Simulation summary

compound  space group  system  method  result
TbTiVN4  P212121  -  r2SCAN  crystal density 5.80 g/cm³; decomposition energy ΔEd (compound minus competing phases) 121 meV per atom
Zr2Bi  I4/mmm  -  r2SCAN  crystal density 9.08 g/cm³; crystal binding energy relative to isolated atoms 4.97 eV atom⁻¹; total density of states (TDOS) at EF 0.644 per eV per atom
MnAl3N4  Cm  (010)-oriented surface  r2SCAN  γ_surf 2.19 J/m²
GaMo3O6  C2/m  -  r2SCAN  magnetic moment 0.00 μB per atom
Mn2Ir  I41/amd  (001)-oriented surface  r2SCAN  work function φ 4.51 eV
Bi2TeSe6  P-1  -  r2SCAN+rVV10  average volume per atom 29.4 Å3/atom
FeTiO3F  Cc  -  r2SCAN+U  maximum magnetic moment on an individual atom 3.94 μ_B; energy gain of the FM state over the most stable alternative spin configuration -117.4 meV per magnetic atom
defect chalcopyrite zinc indium telluride  -  -  r2SCAN+rVV10  shear modulus 18 GPa; elastic modulus 45 GPa
LaNiGe3  I4mm  -  r2SCAN  theoretical band gap Eg 0.00 eV
Ta3Te  C2/m  -  r2SCAN  magnetic moment 0.00 μB per atom
NaTi(CN2)2  Pbcn  -  r2SCAN  crystal density 2.65 g/cm³; decomposition energy ΔEd (compound minus competing phases) 64 meV per atom; crystal binding energy relative to isolated atoms 5.63 eV atom⁻¹
CsCl-type TiZn  -  -  r2SCAN  crystal density 6.18 g/cm³; decomposition energy ΔEd (compound minus competing phases) 33 meV per atom; crystal binding energy relative to isolated atoms 3.31 eV atom⁻¹; total density of states (TDOS) at EF 0.23 per eV per atom
Al2VBO6  Pnma  -  r2SCAN+U  magnetic moment 0.00 μB per atom
InGe3N3  Pm  -  r2SCAN  crystal density 5.70 g/cm³; decomposition energy ΔEd (compound minus competing phases) 69 meV per atom; crystal binding energy relative to isolated atoms 4.11 eV atom⁻¹; total density of states (TDOS) at EF 0.11 per eV per atom
NaCdAs  P-62m  -  the RPA on a second structure type (on r2SCAN's orbitals)  RPA relative energy of the half-Heusler phase -13 meV per atom
V3Zn2N  P4132  -  r2SCAN  theoretical band gap Eg 0.00 eV